First-principles data

* zinc-blende GeSi [F-43m], modeled as an ordered crystal: r²SCAN distance from Ge to Si (the 4 nearest Si) 2.40 Å, stretching force constant between Ge and Si (the 4 nearest Si) 7.3 eV/Å²
* heavily aluminum-doped 3C-SiC (F-43m) with 1.56% carbon-site substitution (7.6×10²⁰ cm⁻³), periodically doped with neutral impurities, r2SCAN cell parameters from before doping, excluding SOC: r²SCAN (remark: not checked against measurements) shift of the valence band edge on doping (aligned at the host's cores) -0.113 eV, spectral weight kept by the valence band edge 85 %, share of the valence band edge on Al 0.5 %, spin splitting of the valence band edge (minority minus majority) 0.010 eV, shift of the conduction band edge on doping (aligned at the host's cores) 0.012 eV, spectral weight kept by the conduction band edge 98 %
* TiSi2O6 with an amorphous structure, reaction Ti-O + H2O → Ti-OH + H-O of one molecule with one Ti-O bond, at a representative 1.81 Å Ti–O bond, with the attacked Ti coordinated by 4 O, and the leaving O by 1 Si and 1 Ti at 155° to that bond: PBE0-D3(BJ) on r2SCAN+rVV10 geometries (remark: a learned potential made the glass; the attacked bond doesn't fully break) theoretical gap of the cell at Γ (at the transition state) 5.88 eV, theoretical gap of the cell at Γ (in the product) 5.78 eV
* amorphous mixed oxide of indium, gallium and zinc in the atomic proportions 2:2:1, In atom (bonded to 5 O at 2.02 to 2.44 Å), quenched structure 8, no defects: LAK on r2SCAN geometries (remark: such values missed their lab check, which had only other elements; a learned potential made the glass) quadrupole coupling C_Q of ¹¹⁵In -336 MHz
* gas-phase reaction SiMe3(NEt2) → SiMe3(NHEt) + C2H4: transition-state theory on ωB97M-V//PBE0-D3(BJ) (remark: not checked against measurements) log10 of the high-pressure rate constant in s⁻¹ (200 °C) -17.7, log10 of the high-pressure rate constant in s⁻¹ (300 °C) -12.3, log10 of the high-pressure rate constant in s⁻¹ (400 °C) -8.5
* tantalum mononitride [P-6m2], free-standing wire, 0.73 nm across and running along [10-10],, 20 atoms/cell, cell formula Ta10N10, 300 K, I ∥ wire axis: r²SCAN (remark: not checked against measurements; magnetic here, unlike the bulk, perhaps spuriously; gapped, so only thermal carriers conduct and the value is very unsure) ballistic conductance 0.0758 G₀, ballistic conductance per cross-sectional area 0.0139 ×10¹⁵ S/m², ratio to the bulk's ballistic conductance per area 0.387, ratio to the bulk's conductivity (at the same constant relaxation time) 0.152
* cyclo[CH2CH2CH2CH2CH] adsorbed on Si-terminated PtSi(011) (axes b < a < c): RPBE//rev-vdW-DF2 (remark: the same calculation in rev-vdW-DF2 missed its lab check) formation energy (against CH4(g) and H2(g)) 4.09 eV
* monoclinic hafnium dioxide [P2_1/c], P_O, O site type: 3 × Hf at mean 2.08 Å, spin polarization 0 μB at q = +1 and 1 μB at q = 0: HSE06 (remark: it has rearranged away from the named sites; a lower electronic state was found; one charge is never the lowest (negative U); the host also self-traps holes; such values missed their lab check) emission width at 0 K (hole capture at charge 0) 0.45 eV
* Ni(CH2CHCH2)Cp adsorbed on Si-terminated NiSi2(111): r2SCAN+rVV10//rev-vdW-DF2 (remark: the same calculation in rev-vdW-DF2 missed its lab check) formation energy (against Ni(CH2CHCH2)Cp(g)) -1.94 eV, formation energy (against Ni(s), CH4(g) and H2(g)) 8.97 eV
* gas-phase reaction Mo(cyclo[CH2CHCHCHCHCHCH])(CO)2 + cyclo[NHSiH2NHSiH2] → MoH(cyclo[CH2CHCHCHCHCHCH])(cyclo[NSiH2NHSiH2])(CO)2, second reactant: a molecular model of a silazane ring of two Si; surface modeled: silicon nitride: ωB97X-D3(BJ) Hirshfeld charge on the Mo in the product 0.41 e
* amorphous In-Ga-Zn oxide (In:Ga:Zn = 5:1:3), Ga atom (bonded to 4 O; 3.92 Å from the defect) at an O vacancy (charge +2; the missing O was bonded to 2 In and 1 Zn; nearest metals Zn at 2.0 Å, In at 2.4 Å, In at 2.5 Å, In at 3.4 Å and In at 3.5 Å): r²SCAN (remark: not checked against measurements; a learned potential made the glass; without the cell's charged background, about 0.2 eV higher per unit of positive charge; with the core hole its sign may differ) initial-state Ga 1s binding-energy shift (relative to its element's mean in the defect-free film) 0.12 eV, initial-state Ga 1s binding-energy shift (relative to the same atom without the defect) 0.03 eV
* gaseous Cu(acac)(CO), name: (acetylacetonato)(carbonyl)copper: ωB97M-V//ωB97X-D3(BJ) C 2p share of the orbital emptied by vertical ionization 59 %, O 2p share of the orbital emptied by vertical ionization 35 %, root-mean-square radius of the orbital emptied by vertical ionization 1.8 Å
* ZrO2 (polar orthorhombic Pca2₁) doped with Mg on 9.38% of the cation sublattice and charge-balanced by vacancies on 4.69% of O sites, fully relaxed, single Zr29Mg3O61 SQS: LDA (remark: not checked against measurements; a more distorted form of the stress-free polar phase is lower) lattice constant a 5.148 Å, lattice constant b 5.035 Å, lattice constant c 5.034 Å
* reaction 2/3 AlH3(N(CH3)3)(g) + 1/2 [CoCl2]2(g) → Co(s) + 2/3 AlCl3(g) + 2/3 N(CH3)3(g) + H2(g): ωB97M-V with measured sublimation enthalpies (remark: this method missed its lab check) reaction enthalpy at 298 K -2.27 eV
* bare Cu(111), surface Cu atom (bonded to H and 9 Cu; level with the adsorbate-free surface's top heavy atom; one of 3 alike) beside the adsorbed product of the step EtSH → SEt* + H* (EtSH dissociates at a bond to H), coverage 1.14 per nm²: PBEsol ΔSCF on r2SCAN+rVV10 geometries (remark: its lab check passed, but had no case like this; the product may have lower forms) core-level Cu 2p3/2 binding energy (from the Fermi level, calibrated to one measured line) 932.72 eV, core-level Cu 2p3/2 binding-energy shift (relative to the substrate's own line) -0.10 eV
* gas-phase ion-pair formation e⁻ + SiEt(NMe2)2 → Si(NMe2)2⁺ + C2H5⁻ + e⁻: r2SCAN-D4//ωB97X-D3(BJ) (remark: not checked against measurements) thermochemical threshold energy at 0 K 9.28 eV
* BuNH2 adsorbed on bare Cu2O(111), adsorbed without dissociation, 0.81/nm²: rev-vdW-DF2//r2SCAN+rVV10 adsorption energy (negative if bound) -1.87 eV
* indium gallium zinc oxide [R3m], Zr_Ga, single-mode RTA at T = 300 K, ordered approximant, net defect charge +1 e, 1×10²⁶ defects/m³, e-ph scattering omitted: r2SCAN + T-matrix and Boltzmann transport (remark: this method missed its lab check on dopants that give free carriers; the defect's scattering is probably a little low; the real, disordered material conducts heat much less well) phonon frequency (below which 50% of the heat is carried) 1.7 THz, phonon mean free path (below which 50% of the heat is carried) 200 nm
* LaF3(0001) facet, reaction La(NMe2)3* → La vacancy + La(NMe2)3(g) at a top La atom (originally bonded to 9 F), in-plane supercell area: 1.33 nm2: rev-vdW-DF2//r2SCAN+rVV10 (remark: not checked against measurements; a state may be metastable) desorption energy of the etch product 4.17 eV
* polar o-phase (Pca21) Hf0.5Zr0.5O2 (011) film with 6 layers of metal ions and vacuum on both sides, polarization along c, alternating Hf and Zr planes, 1 F⁻ adsorbed on the positive surface and as many O replaced by F on the negative surface per 37 Å² cell: PBEsol on r2SCAN+rVV10 geometries (remark: not checked against measurements) surface energy (mean of both faces, relative to the crystal and free HF and H2O at 0 K) 0.91 J/m2, energy relative to the bulk monoclinic (P21/c) phase and free HF and H2O at 0 K 410.5 meV per cation, energy of the crystal that it was cut from relative to the bulk monoclinic (P21/c) phase 55.2 meV per cation, energy change from the bare film (per pair of charges put on the faces, taking up HF and giving off H2O, negative if favorable) -3.928 eV, vacuum level at the polarization's positive face minus that at its negative face 1.77 eV
* gaseous Ta(NH2)5, name: pentaamidotantalum: binary-encounter-Bethe (BEB) theory on Hartree-Fock orbitals with an ωB97M-V threshold (remark: not checked against measurements; Hartree-Fock's electronic state may differ from DFT's) total electron-impact ionization cross section at 10 eV 0.249 Å², total electron-impact ionization cross section at 12 eV 1.11 Å², total electron-impact ionization cross section at 15 eV 2.92 Å², total electron-impact ionization cross section at 20 eV 6.58 Å², total electron-impact ionization cross section at 30 eV 11.9 Å², total electron-impact ionization cross section at 50 eV 16.4 Å²
* rhenium [P6_3/mmc], migration of the H interstitial, slowest diffusion direction, in the (001) plane, tunneling neglected: r2SCAN+rVV10 + harmonic transition-state theory on rescaled r2SCAN geometries and vibrations (remark: the same calculation in r2SCAN missed its lab check on activation energies) log10 of the diffusivity in m²/s (100 °C) -17.2, log10 of the diffusivity in m²/s (400 °C) -12.3, log10 of the diffusivity in m²/s (800 °C) -10.0, activation energy of diffusion (Arrhenius slope at 400 °C) 0.82 eV, log10 of the diffusion prefactor D0 in m²/s (400 °C) -6.1
* the gas-phase ion-pair formation e⁻ + BiBr3 → BiBr2⁺ + Br⁻ + e⁻: B2GP-PLYP-D3(BJ)//ωB97X-D3(BJ) (remark: not checked against measurements) thermochemical threshold energy at 0 K 7.37 eV
* dangling bond on a Si atom back-bonded to three Si, near the interface between SiO2 and Si-strained Si0.75Ge0.25(001), 0.8 Å into the Si0.75Ge0.25 from interface 2, total charge 0, reaction: Si-H → bare Si + H on a nearby anion: RPBE (remark: one path at one site in one model; the end is hardly a minimum; the same calculation in HSE06 missed its lab check) reverse barrier 0.04 eV, reaction energy (final less initial state) 2.60 eV
* La-doped, O-deficient anatase TiO2 (4 La_Ti + 2 V_O in 8 f.u.), energetically most favorable arrangement found, stress-free cell (P21/c), referred to ideal anatase axes with a ≤ b, mechanically clamped single-domain response at 0 K: r2SCAN+rVV10 with PBEsol's Born charges and ε∞ (remark: this method missed its lab check; the anatase cell is probably only metastable; the anatase cell is partly reconstructed) mean static permittivity 13.5, static permittivity along a 12.6, static permittivity along b 15.2, static permittivity along c 12.8
* Au2TiAl [Fm-3m], r2SCAN structure: HSE06 + Boltzmann transport with a constant mean free path (remark: the same calculation in r2SCAN missed its lab check; the lattice has imaginary phonons at 295 K in one or more functionals) apparent carrier density from the size of the mean Hall coefficient at 295 K 1.57 ×10²² cm⁻³, Hall mobility at 295 K per nm of mean free path 2.95 cm²/(V s)
* Hacac (enol) on bare GaN(10-10), adsorbed without dissociation, 1.01/nm²: r2SCAN+rVV10 (remark: at best metastable, as a reacted form is lower in r2SCAN+rVV10) shortest bond from adsorbate C to surface Ga 2.08 Å, shortest bond from adsorbate O to surface Ga 1.94 Å, shortest bond from adsorbate C to surface N 1.55 Å, shortest hydrogen bond (O-H···N, from the adsorbate's H to the acceptor) 1.71 Å, largest change in C-C bond length on adsorption 0.201 Å, largest change in C-O bond length on adsorption 0.078 Å
* N dopant on the O site at the 180° (010) domain wall in orthorhombic Pca2_1 Hf0.5Zr0.5O2, Pbca-like wall with tetragonal mode reversed and polar layers in registry, layered cation order along c, q = -1, defect at (0.25, 0.25, 0.25) in the nonpolar parent cell, 4-fold coordinated O site, one defect per 53 Å² of wall, wall motion with O passing through the cation plane: PBEsol on r2SCAN+rVV10 geometries (remark: not checked against measurements; uncorrected for its images' field, which can attract the wall) barrier for the wall to step through the defect (easier direction) 0.749 eV, barrier for the wall to step through the defect (harder direction) 0.755 eV, highest overall climb for the wall to pass the defect (easier direction) 0.815 eV, highest overall climb for the wall to pass the defect (harder direction) 0.827 eV
* Zn/Hf co-substituted AlN in the layered hexagonal phase, kept flat, with cation-site fractions of 8.33% and 8.33%, respectively, fully relaxed, single Al40Zn4Hf4N48 SQS: HSE06 on r2SCAN+rVV10 geometries (remark: this method missed its lab check) theoretical band gap (counting any defect levels) 3.56 eV
* dissociation of [BF(OH)3]⁻ into [BOF(OH)2]²⁻ and H⁺ in water: DLPNO-CCSD(T)/CBS//B3LYP-D4 plus ωB97M-V/SMD solvation with no outer waters and a literature proton hydration energy (remark: the same calculation in ωB97M-V/SMD missed its lab check; the method's mean absolute error on like measurements is 4.4 log units) pKa at 25 °C 31.7
* gaseous Zn(StBu), name: (tert-butanethiolato)zinc: ωB97M-V//ωB97X-D3(BJ) (remark: not checked against measurements) adiabatic ionization energy 7.49 eV
* wet-etch reaction in which aqueous HF2⁻ breaks the Si-Si bond of silicon modeled as a SiH2(OH)-SiF3 cluster, 1 M etchant, 3 more waters treated explicitly, associative channel: ωB97M-V/SMD//B3LYP-D4 (remark: this method missed its lab check; the change with temperature is unreliable) Gibbs energy barrier at 80 °C (largest rise from the reactants or any minimum reached first) 32.2 kJ/mol, log10 of the Eyring rate per bond in s⁻¹ (80 °C, 1 mol/L of etchant) 8.1